Simulation summary

Compound; Case; Functional; Remark; Result
the aqueous cleavage of the Hf-O bond of HfF3-OHf(OH)3 (a cluster model of HfO2) by HF2⁻; 3 further explicit waters, etchant at 1 mol/L, a path on which the metal first binds the new group; ωB97M-V/C-PCM//B3LYP-D4; "this method missed its lab check; includes the metal's uptake of water; the metal may hold too few waters; forms with a further bridge, which can be much lower, were left out"; "ΔG of the reactant complex vs. separated reactants (25 °C) -152.2 kJ mol⁻¹; first transition-state free energy with respect to infinitely separated reactants (hafnium–fluorine bond formation and hydrogen transfer, 25 °C) -125.8 kJ mol⁻¹; Gibbs free energy of the first intermediate (bond intact, new non-water ligand on the metal) relative to the separated reactants at 25 °C -238.2 kJ mol⁻¹; Gibbs free energy ΔG at 25 °C of the second transition state, in which the Hf–F bond forms and hydrogen is transferred, referenced to infinitely separated reactants -200.6 kJ mol⁻¹; free energy of intermediate 2, with the bond unbroken and a new non-aqua ligand on the metal centre, relative to the isolated reactants at 25 °C -270.8 kJ mol⁻¹; relative Gibbs energy of TS3 (Hf-O scission, 25 °C, separated reactants = 0) -213.7 kJ mol⁻¹"
the aqueous cleavage of the Si-O bond of Si-OH at a corner of the cage Si4O6, whose other corners bear H (a cluster model of SiO2) by water; 3 further explicit waters, in pure water, associative path; ωB97M-V/C-PCM//B3LYP-D4; this method missed its lab check; "ΔG of the reactant complex vs. separated reactants (25 °C) 14.4 kJ mol⁻¹; first transition-state free energy referenced to the reactants at infinite separation (silicon–oxygen bond formation, 25 °C) 36.6 kJ mol⁻¹; ΔG of the first intermediate (adduct) vs. separated reactants at 25 °C 30.1 kJ mol⁻¹; G_rel of intermediate 2 (adduct, 25 °C, reference: reactants at infinite separation) 56.9 kJ mol⁻¹; Gibbs free energy of the third intermediate (adduct) relative to the separated reactants at 25 °C 31.4 kJ mol⁻¹; G(TS4) − G(separated reactants) for Si-O cleavage at 25 °C 37.1 kJ mol⁻¹"
HF/HCl-induced Si–N scission in Si(CH₃)(NH₂)₂-NHSiH₃ (a cluster mimicking SiCN) in aqueous medium; 3 further explicit waters, etchant at 1 mol/L, its parts already together, associative path; ωB97M-V/SMD//B3LYP-D4; this method missed its lab check; "ΔG of the reactant complex vs. separated reactants (25 °C) -37.5 kJ mol⁻¹; first transition-state free energy referenced to the reactants at infinite separation (silicon–fluorine bond formation, 25 °C) -26.7 kJ mol⁻¹; ΔG of the first intermediate (adduct) vs. separated reactants at 25 °C -107.9 kJ mol⁻¹; G_rel of intermediate 2 (adduct, 25 °C, reference: reactants at infinite separation) -49.9 kJ mol⁻¹; Gibbs free energy of the third intermediate (adduct) relative to the separated reactants at 25 °C -89.3 kJ mol⁻¹; G_rel of the product complex (25 °C, reference: infinitely separated reactants) -143.4 kJ mol⁻¹"
solution-phase oxidation by ClO⁻ of the Ge–Si linkage in GeH₂(OH)–SiH₃ (a cluster mimicking SiGe, with water as solvent); 3 further explicit waters, etchant at 1 mol/L, multistep oxidation; r2SCAN-D4/SMD//B3LYP-D4; this method missed its lab check; "ΔG of the reactant complex vs. separated reactants (25 °C) 16.6 kJ mol⁻¹; Gibbs free energy of the intermediate (adduct) relative to the separated reactants at 25 °C 28.7 kJ mol⁻¹; free energy of the second transition state with respect to the isolated reactants, Si–O bond making, Ge–Si bond breaking and O–Cl bond breaking, 25 °C 43.8 kJ mol⁻¹; G_rel of the product complex (25 °C, reference: infinitely separated reactants) -405.7 kJ mol⁻¹"